Computed values

## indium zinc oxide (amorphous, 1 In per 5 Zn), hydroxyl's O at interstitial H (charge -1; with two electrons trapped on metals)
HSE06 ΔSCF on r²SCAN geometries results
remark: a learned potential made the glass; most sites may ionize in a larger cell; some sites include a lasting rearrangement of the glass; most sites are probably less stable than at charge +1
scatter (1σ) of the core-level O 1s binding-energy shift (over 24 sites): 0.51 eV

## amorphous phase of In-Ga-Zn-O with 2:2:1 cation stoichiometry, hydroxyl's O at interstitial H (charge +1)
HSE06 ΔSCF on r²SCAN geometries results
remark: a learned potential made the glass; some sites include a lasting rearrangement of the glass
scatter (1σ) of the core-level O 1s binding-energy shift (over 33 sites): 0.41 eV

## amorphous phase of In-Ga-Zn-O with 4:2:3 cation stoichiometry, hydroxyl's O at interstitial H (charge -1; with two electrons trapped on metals)
LAK ΔSCF on r²SCAN geometries results
remark: a learned potential made the glass; most sites may ionize in a larger cell; some sites include a lasting rearrangement of the glass; most sites are probably less stable than at charge +1
scatter (1σ) of the core-level O 1s binding-energy shift (over 24 sites): 0.44 eV

## amorphous In-Ga oxide (In:Ga = 1:5), hydroxyl's O at an O vacancy holding two H (charge +2)
LAK ΔSCF on r²SCAN geometries results
remark: a learned potential made the glass; some sites include a lasting rearrangement of the glass
scatter (1σ) of the core-level O 1s binding-energy shift (over 9 sites): 0.46 eV

## gallium zinc oxide (amorphous, 1 Ga per 1 Zn), O atom (of those within 4 Å) whose 1s level changes most at an O vacancy (charge +2)
r²SCAN ΔSCF results
remark: not checked against measurements; a learned potential made the glass; most sites include a lasting rearrangement of the glass
scatter (1σ) of the core-level O 1s binding-energy shift (over 36 sites): 0.57 eV

## amorphous phase of In-Ga-Zn-O with 1:3:2 cation stoichiometry, hydroxyl's O at an O vacancy holding two H (charge +2)
HSE06 ΔSCF on r²SCAN geometries results
remark: a learned potential made the glass; some sites include a lasting rearrangement of the glass
scatter (1σ) of the core-level O 1s binding-energy shift (over 8 sites): 0.58 eV

## gallium zinc oxide (amorphous, 5 Ga per 1 Zn), hydroxyl's O at interstitial H (charge -1; with two electrons trapped on metals)
r²SCAN ΔSCF results
remark: a learned potential made the glass; some sites may ionize in a larger cell; some sites aren't minima in HSE06; most sites include a lasting rearrangement of the glass
scatter (1σ) of the core-level O 1s binding-energy shift (over 36 sites): 0.47 eV